clean Ru(0001) surface, reaction Ru(tmm)(CO)3 → C7H5O3Ru* + H* (by C-H scission; Ru(tmm)(CO)3 = tricarbonyl(trimethylenemethane)ruthenium) at a full inhibitor layer of (dimethylamino)dimethyl(octyl)silane (bound by SiMe2(nOct)(NMe2) → SiC12H28N* + ½ H2; 1.9 per nm²), 1.57 nm² cell / r2SCAN+rVV10 (remark: not checked against measurements; an unconfirmed saddle) / transition-state energy (relative to the separated reactants): -0.11 eV / activation barrier (from the adsorbed state): 0.89 eV / shift of the transition-state energy by the inhibitor (inhibited less uninhibited surface, each at its best site): 3.52 eV
amorphous Si$_3$N$_4$ with 4.3 NH$_2$ and 4.3 NH per 100 Å² of surface, reaction N-H* + Cu(dmap)2 → N-Cu(dmap)* + Hdmap (Cu(dmap)2 = bis(1-dimethylamino-2-propoxo)copper), 2.33 nm² cell / HSE06-D3(BJ)//r2SCAN+rVV10 (remark: r2SCAN+rVV10 missed its lab check on barriers; its edge-sharing tetrahedra may be unusually reactive; one patch of a glass that a learned potential made; the slab has a lower form) / activation barrier (from the adsorbed state): 0.73 eV / transition-state energy (relative to the separated reactants): -0.74 eV
bare W(110), reaction Al(iBu)3 → C12H26Al* + H* (by C-H scission; Al(iBu)3 = triisobutylaluminium) at a full inhibitor layer of (dimethylamino)trimethylsilane (bound by SiMe3(NMe2) → SiC5H14N* + ½ H2; 2.0 per nm²), 1.48 nm² cell, gas at 10 Pa / transition-state theory on r2SCAN+rVV10 (remark: not checked against measurements; the inhibitors move aside, over an unknown barrier; with estimated vibrations) / Arrhenius activation energy of the reaction from the adsorbed state (250 °C): 1.38 eV / log10 of the prefactor of the reaction from the adsorbed state in s⁻¹ (250 °C): 11.8 / log10 of the rate constant of the reaction from the adsorbed state in s⁻¹ (250 °C): -1.6 / log10 of the reverse rate constant in s⁻¹ (250 °C): 2.2 / log10 of the reaction probability per collision (250 °C): -14.0
amorphous Si$_2$N$_2$O (1.7 NH$_2$/nm², 3.4 OH/nm², 3.4 NH/nm²), reaction N-H* + Hf(NMe2)4 → N-Hf(NMe2)3* + HNMe2 (Hf(NMe2)4 = tetrakis(dimethylamido)hafnium) at a full inhibitor layer of (dimethylamino)trimethylsilane (bound by SiMe3(NMe2) + H* → SiC3H9* + C2H7N; 2.5 per nm²), less one molecule per cell,, 1.18 nm² cell, gas at 10 Pa / transition-state theory on ωB97M-V//r2SCAN+rVV10 (remark: not checked against measurements; its edge-sharing tetrahedra may be unusually reactive; one patch of a glass that a learned potential made; the slab has a lower form; with estimated vibrations) / log10 of the rate constant of the reaction from the adsorbed state in s⁻¹ (250 °C): -7.3